[r2SCAN+rVV10] AlHf2Si2 (space group Immm, no. 71): bulk modulus = 151 GPa
[DFT-r2SCAN] GeO8Ti3 (space group P2/m, no. 10): bulk modulus = 237 GPa
[r2SCAN+rVV10] InLa3O6 (space group Cmc21, no. 36): bulk modulus = 123 GPa
[DFT-r2SCAN] face-centered cubic osmium: bulk modulus = 421 GPa [experiment: Os (hcp, P63/mmc): bulk modulus = 418 GPa]